When η-AuSn₄ (Ccce) is calculated with r2SCAN, the average DOS within approximately ±0.2 eV of the Fermi level is 0.400 states/eV per atom.
When Ta substituting for Y in LaY2In9 (P4/mmm) (1 in 4) is calculated with PET-OMat-S (machine-learned potential), the substitution energy is 3.05 eV.
When Ti substituting for La in SrLaNiO4 (Cmcm) (1 in 4) is calculated with HSE06 (remark: doubtful), the substitution energy is -2.53 eV.
When EuZn (P4/mmm) is calculated with PBEsol, the cell parameter a is 3.643 Å and the cell parameter along the c axis is 3.664 Å.